r2SCAN on r2SCAN+rVV10 geometries gives a Pt atom (bonded to 4 C, and to 3 Ru of the surface) of intact adsorbed Pt(MeCp)Me3 on bare Ru(0001) (coverage 0.99 per nm²) (remark: partly dissociated, with a bond stretched by over 18%; at best metastable, as a reacted form is lower) a Bader charge of Pt (ground state) of 0.20 e, a Bader charge of Pt (with the core hole, counting its charge) of 0.20 e and an adsorbate's gain of Bader electrons with the core hole (which overstates the charge transfer) of 0.82.
r2SCAN meta-GGA gives interstitial Pt diffusion in W₂N (#141) a Bader charge of Pt (in the lowest state) of -1.07 e, a magnetic moment of Pt (in the lowest state) of 0 μB, a relaxation volume (in the lowest state) of 24.8 Å³, a shortest Pt-W distance (in the lowest state) of 2.39 Å and a shortest Pt-N distance (in the lowest state) of 2.76 Å.
r2SCAN meta-GGA gives a Pt-for-Mo substitution in Mo₂N (#141) a Bader charge of Pt of -0.61 e, a magnetic moment of Pt of 0 μB, a relaxation volume of 4.7 Å³, a shortest Pt-N distance of 2.35 Å and a shortest Pt-Mo distance of 2.63 Å.
r2SCAN meta-GGA predicts that a Pt-for-C substitution in Ta₂C (#164) has a Bader charge of Pt of -1.94 e, a magnetic moment of Pt of 0 μB, a relaxation volume of 18.2 Å³ and a shortest Pt-Ta distance of 2.34 Å.
r2SCAN meta-GGA predicts that an added Pt atom in CoSi2 (Fm-3m) (having taken the site of one Co, which it pushed off) has a Bader charge of Pt of -2.32 e, a magnetic moment of Pt of 0 μB, a relaxation volume of 11.8 Å³, a shortest Pt-Si distance of 2.47 Å and a shortest Pt-Co distance of 2.64 Å.
r2SCAN meta-GGA predicts that Pt diffusion via vacancies in NbB₂ (#191) (on the Nb sublattice, in a pair with one Nb vacancy) has a Bader charge of Pt (at the transition state) of -0.61 e, a magnetic moment of Pt (at the transition state) of 0 μB, a relaxation volume (at the transition state) of 5.6 Å³, a shortest Pt-B distance (at the transition state) of 2.14 Å and a shortest Pt-Nb distance (at the transition state) of 2.67 Å.
r2SCAN on r2SCAN+rVV10 geometries gives a surface Pt atom (bonded to 9 Pt, and to O of the adsorbate; 0.1 Å above the adsorbate-free surface's top heavy atom) beside intact adsorbed MoO2Cl2 on clean (111) surface of platinum (surface coverage 0.94 nm⁻²) (remark: partly dissociated, with a bond stretched by over 18%) a Bader charge of Pt (ground state) of 0.16 e and a Bader charge of Pt (with the core hole, counting its charge) of 0.18 e.
r2SCAN+rVV10 predicts that one Pt atom on free-standing pristine monolayer MoS₂ in the 1H phase, under 6% biaxial tension (at its adsorption site) has a Bader charge of Pt of 0.09 e, a Hirshfeld moment of Pt of 0.00 μB, a net spin moment of 0.0 μB, a shortest Pt-S distance of 2.32 Å and a shortest Pt-Mo distance of 2.63 Å.